DFT results

KSrHfNbO6 in F-43m by MACE-MPA-0+D3(BJ) (machine-learned potential) -> energy of formation -3.15 eV/atom
SnNiPd6 in P4/mmm by DFT-PBEsol -> energy of formation -0.23 eV/atom
AuIn3Sb2Te2 in P-4m2 by SCAN+rVV10 -> energy of formation -0.20 eV/atom
PbCuLa in P6_3mc by OFR2 (remark: doubtful: it includes the strain energy of another functional's geometry) -> energy of formation -0.51 eV/atom
SnCd2SiAs4 in I-42m by r2SCAN+rVV10 (remark: doubtful: it includes the strain energy of another functional's geometry) -> energy of formation -0.13 eV/atom
AlBi2TiO6 in R3 by optPBE-vdW -> energy of formation -2.26 eV/atom
Nb4Ta2Ti in C2/m by DFT (r2SCAN) -> energy of formation 0.02 eV/atom
GeSn6C in Amm2 by MS0 (remark: doubtful: it includes the strain energy of another functional's geometry) -> energy of formation 0.46 eV/atom
YSb2 in P4/nmm by MACE-MPA-0 (machine-learned potential) -> energy of formation -0.68 eV/atom
Co3Fe2Re3 in Pm by SevenNet-l3i5 (machine-learned potential) -> energy of formation 0.05 eV/atom
CS2 in P42/mnm by HSE06+D3(BJ) -> energy of formation 0.26 eV/atom
Al4In2As5Sb in P3m1 by r2SCAN+D3(BJ) (remark: doubtful: it includes the strain energy of another functional's geometry) -> energy of formation -0.43 eV/atom